Computed values

formula; space group; case; method; remark; isotropic ¹⁹F hyperfine coupling a [MHz]; axial ¹⁹F hyperfine coupling b (A∥ = a + 2b) [MHz]
alpha-aluminum oxide; R3̄c, rhombohedral; F substituting for O complexed with Mg substituting for Al (FO–MgAl), charge -1, spin 1/2, about C1 symmetry, nucleus: F with 1 Al at 1.73 Å and 1 Mg at 1.94 Å, part of the defect, 2.62 Å from the atom with the most spin; r2SCAN on HSE06 geometries; "this charge is never the stable one; in a test radical the isotropic part was over 25% off the all-electron value"; 1706; 141